Calculated properties

| crystal | symmetry | case | functional | remark | result |
|---|---|---|---|---|---|
| SrLa3Rh8 | R3m | neutral Sr-on-La antisite (next to 1 La, 12 Rh and 3 Sr), 36-atom cell | r2SCAN | - | average displacement of first-nearest-neighbor atoms away from the defect site 0.014 Å; largest displacement magnitude among host-lattice atoms 0.056 Å |
| Co2 Ga1 Y2 | #127 | neutral Co antisite on the Ga site, 30-atom cell | r²SCAN+rVV10 | - | N(E) within ~0.4 eV of E_F 0.786 states/eV per atom; DOS spin polarization near E_F -33.88 %; net spin magnetisation per cell 13.64 Bohr magnetons; largest on-site spin moment 2.011 Bohr magnetons |
| N2 O1 Zr6 | #58 | neutral B interstitial, 36-atom cell, from the pure elements | PBEsol | - | formation energy -0.62 eV |
| Ir8 Rh1 Ti3 | #10 | - | r2SCAN | - | bulk modulus 312 GPa |
| PdSO4 (palladium sulfate) | #15 | As on the O site (site 2 of 2), 1 in 32 | PBEsol | - | length of lattice vector a 7.169 Å; lattice parameter b 6.772 Å; unit cell dimension c 7.516 Å; mean distance between the dopant and the closest atom 2.285 Å; relative change in volume per atom 2.643 % |
| Fe1 Pt1 Rh2 | #119 | - | r2SCAN | - | mean atomic volume 13.9 Å³/atom |
| Au1 Ca1 Pd1 | #12 | neutral Pd vacancy, 36-atom cell | r2SCAN | - | N(E) within ~0.4 eV of E_F 0.349 states/eV per atom |
| Ga7N2P2As3 | P1 | - | PBEsol+D3(BJ) | - | theoretical largest E_g near the Fermi energy 0.315 eV; theoretical HOMO-LUMO gap 0.315 eV |
| Ge6SnSe8 | - | sheet | r2SCAN | - | ionisation energy 5.64 eV |
| KRuTeO6 | P312 | (11-20) surface, 5.2 Å film | HSE06 | not the ground state | net magnetization 0.11 μ_B/atom |
| At1 Ba2 Na1 O6 | #225 | - | PET-MAD-S 1.6+D3(BJ) (machine-learned potential) | - | polycrystalline longitudinal sound velocity 4.925 km s⁻¹; isotropic aggregate V_S 2.924 km s⁻¹; Debye temperature derived from elastic moduli 390.3 K |
| baddeleyite-type TaNO | - | As on the N site, 1 in 16 | HSE06 | - | substitution energy E_sub 6.05 eV |
| CaGeO3 (calcium metagermanate) | #148 | (11-20) surface, 5.2 Å film | rigid-ion Morse (force field) | - | surface formation energy 1.31 J m⁻² |
| Bi8 Ni3 Y4 | #115 | neutral interstitial Ni, 30-atom cell | HSE06 | - | N(E) within ~0.4 eV of E_F 0.433 states/eV per atom |
| gamma-indium monoselenide | - | 2D sheet, 1 layer | r²SCAN+D4 | - | cleaving energy 0.20 J m⁻² |
| Ru4 Sc1 Zr3 | #166 | Mg on the Sc site, 1 in 4 | r2SCAN | - | length of lattice vector a 4.580 Å; unit cell dimension c 22.41 Å; mean dopant–neighbour distance over the 8 closest atoms 2.833 Å; relative change in volume per atom -0.605 % |
| Al2 Ni1 Ru2 Ti1 | #99 | - | r2SCAN | - | N(E) within ~0.4 eV of E_F 0.362 states/eV per atom |
| Ta2 V1 W3 | #123 | (110) surface, 8.9 Å film | r2SCAN | - | N(E) within ~0.2 eV of E_F 0.865 states/eV per atom |
| Ba1 Pd1 S2 | #63 | (110) surface, 17.0 Å film | HSE06 | - | mean nearest-neighbor separation 2.543 Å; distance between the top and bottom atomic planes of the slab 15.26 Å; minimum distance between any two atoms 2.331 Å |
| CoSn2 | I4/mcm | Au substituting for Co, 1 in 8 | SOGGA11 | - | N(E) within ~0.4 eV of E_F 0.513 states/eV per atom |
| In2 Mg7 | #162 | (0001) surface, 7.8 Å film | GAM | - | WF 3.83 eV |
| Bi1 Lu1 O6 Sr2 | #12 | Hf on the Lu site, 1 in 4 | r2SCAN | - | length of lattice vector a 10.20 Å; lattice parameter b 5.912 Å; unit cell dimension c 5.937 Å; mean dopant–neighbour distance over the 6 closest atoms 2.085 Å; relative change in volume per atom 0.200 % |
| 2H-tungsten disulfide | #194 | La on the W site, 1 in 8 | rVV10 | doubtful: the moment doesn't fit the electron count, so bands are partly filled on this k-mesh | theoretical HOMO-LUMO gap 0.000 eV |
| P1 Ta1 Ti2 | #63 | - | HSE06 | - | heat of formation -0.90 eV/atom |